Calculated properties

We ran DFT (PBE) on AgCuPtSn (space group F-43m) and found that its ΔEf is -0.11 eV/atom.
We ran RPBE on NaLaHf2S6 (space group Amm2) (remark: doubtful: it includes the strain energy of another functional's geometry) and found that its ΔEf is -1.49 eV/atom.
We ran RPBE on HfNbSi4 (space group F222) and found that its ΔEf is -0.49 eV/atom.
We ran DFT (PBEsol) on AuAl (space group R-3m) and found that its ΔEf is -0.31 eV/atom. Experimentally, AuAl (phase not stated) has a formation enthalpy of -77.4 kJ/mol, or -0.401 eV/atom (assumed ordered).
We ran DFT (PBE) on Sc4GaB2N7 (space group Cm) and found that its ΔEf is -1.05 eV/atom.
We ran PET-MAD-S 1.6 (machine-learned potential) on Li3WF6 (space group Fm-3m) and found that its ΔEf is -2.40 eV/atom.
We ran optB88-vdW on PbCd3Se4 (space group R3m) and found that its ΔEf is -0.55 eV/atom.
We ran revTPSS on Hf2TiVN4 (space group P4mm) (remark: doubtful: it includes the strain energy of another functional's geometry) and found that its ΔEf is -1.60 eV/atom.
We ran WC on Mg2ReB6 (space group P6/mmm) (remark: doubtful: it includes the strain energy of another functional's geometry) and found that its ΔEf is -0.11 eV/atom.
We ran DFT-LDA on NbWS4 (space group P-6m2) (remark: doubtful: it includes the strain energy of another functional's geometry) and found that its ΔEf is -1.12 eV/atom.
When Ba3TaTi2O9 (space group P4/mmm) is calculated with DFT-LDA (remark: doubtful: it includes the strain energy of another functional's geometry), the ΔEf is -3.45 eV/atom.
When TaNbCo4 (space group R-3m) is calculated with DFT (PBEsol), the ΔEf is -0.23 eV/atom.
We ran r2SCAN meta-GGA on TiAgAl (space group P3m1) and found that its ΔEf is -0.04 eV/atom.
When a sheet of SnGeO2 is calculated with MS2 (remark: doubtful: it includes the strain energy of another functional's geometry), the ΔEf is -1.13 eV/atom.
We ran PET-OMat-S (machine-learned potential) on Si3P4 (space group P63/m) and found that its ΔEf is 0.07 eV/atom.
We ran PET-OMat-S (machine-learned potential) on TaW2Si6 (space group C222) and found that its ΔEf is -0.33 eV/atom.